Calculated properties

LaNiGe (P4/nmm); BLYP; DOS within ~0.2 eV of EF: 0.800 states/eV per atom
SnTe5 (P2/m), (100) surface, 11.0 Å film; HSE; DOS within ~0.2 eV of EF: 0.567 states/eV per atom
Sc2TeSe(10-10) (R-3m), 11.4 Å film; GGA-PBEsol; DOS within ~0.2 eV of EF: 0.740 states/eV per atom
TbNiSb2 (P4/nmm); HSE; DOS within ~0.2 eV of EF: 0.936 states/eV per atom; spin polarisation in the vicinity of the Fermi level: -57.57 %; largest atomic spin magnetic moment: 5.991 μB